## Cd3MgS2Te2 (R3m)
GGA-PBEsol results
bulk elastic modulus: 47 GPa

## C3H3BrN2O3 (P21/m), +0.5% biaxial strain in the (100) plane
HSE06+D3 results
computed E_g (direct): 4.318 eV
strain energy per atom: 0.000 meV per atom
average of the two in-plane principal stresses (tension taken as positive): 0.104 GPa

## Ca2NiAu3Ga4 (P-4m2)
r²SCAN results
ΔE_f: -0.56 eV/atom

## SnS (P21/m), +2% biaxial strain in the (001) plane
GGA-PBEsol results
computed E_g (direct): 0.753 eV
observed: unstrained SnS (orthorhombic, Pnma): smallest direct gap 1.3 eV

## Fe5Pt4Ni (P4/mmm), -1.5% uniaxial strain along [001]
HSE12s results
average DOS within approximately ±0.2 eV of the Fermi level: 0.402 states/eV per atom
spin polarization near the Fermi level: -48.71 %
maximum atom-resolved spin moment: 3.563 Bohr magnetons

## SnHf2S2Se4 (P3m1), on the lattice of SnPt2S2Se4
r2SCAN+rVV10 results
computed E_gap: 0.35 eV

## HgInTeI (P3m1), +0.8% biaxial strain in the (0001) plane
HSE06+D3 results
ε_⊥ (normal to the (0001) plane): -0.758 %

## GeF2O3S2 (P3121)
rev-vdW-DF2 results
ΔE_f: -1.24 eV/atom

## Pt2NiAl4 (R-3m)
GGA-PBEsol results
average DOS within approximately ±0.2 eV of the Fermi level: 0.407 states/eV per atom
Voigt–Reuss–Hill shear modulus: 39.85 GPa
modulus of elasticity (Hill average): 110.6 GPa
c11: 252.9 GPa
c12: 138.4 GPa
c13: 108.3 GPa

## Cd5S4Se (R3m), +1% biaxial strain in the (0001) plane
LAK results
harmonic mean of the directional hole effective masses: 0.461 m0

## Mg2HfZrRh2Ga2 (P-4m2), P-4m2 order with 67% unlike pairs
BEEF-vdW results
atomic volume: 17.6 Å³/atom

## WTeO6 (P-3)
HSE results
lowest photon energy hν with α ≥ 10 μm⁻¹: 3.741 eV
R at 589 nm: 17.29 %
RI at 589 nm: 2.424
extinction coefficient κ (λ = 589 nm): 0.000
RI at 193 nm: 1.663
extinction coefficient κ (λ = 193 nm): 1.359

## BaCuSO (Pmmm)
AM05 results
ΔE_f: -1.17 eV/atom

## V4WC4N (R-3m)
optB86b-vdW results
average DOS within approximately ±0.2 eV of the Fermi level: 0.530 states/eV per atom

## C5FeO5 (C2/c), at 4 GPa
HSE06+D3 results
remark: doubtful
harmonic mean of the directional hole effective masses: 4.931 m0

## C10CdMn2O10 (P-1)
rVV10 results
remark: without LO-TO splitting
highest Γ-point phonon frequency: 2040 cm⁻¹

## Li2HgBr4 (Aem2)
HSE results
mass per unit volume: 4.176 g/cm^3
avg. NN distance r_NN: 2.524 Å
a-axis lattice constant: 8.464 Å
b: 8.439 Å
length of lattice vector c: 11.89 Å

## 4H-GeC (P63mc), -1.5% uniaxial strain along [0001]
r2SCAN+D3(BJ)-ATM results
lowest zone-center optical phonon frequency (negative if imaginary): 122.7 cm⁻¹
mean electronic dielectric constant ε_∞: 7.471
static refractive index n(0) averaged over directions: 2.733
birefringence (n_e − n_o): -0.001

## Pb2SnHf3O9 (P4/mmm)
PBE0 results
computed E_gap: 3.85 eV

## C3S8 (P-1), at 2 GPa
HSE06+D3(BJ) results
computed E_gap: 1.98 eV

## hcp Co (P63/mmc)
r²SCAN results
magnetic moment: 1.76 Bohr magnetons per atom
observed: saturation moment per atom 1.73 μB (bulk value)

## α-Ti, +2.25% shear strain between [0001] and [11-20]
rSCAN results
average band velocity magnitude at E_F: 2.940 10⁵ m/s
strain energy per atom: 1.701 meV per atom
shear stress: 1.182 GPa

## SrNiGa6 (P4/mmm), on the lattice of CaNiGa6
HSE results
computed E_gap: 0.00 eV

## Cs4Au2SbP (Amm2)
GGA-PBEsol results
electron effective mass: 0.44 m0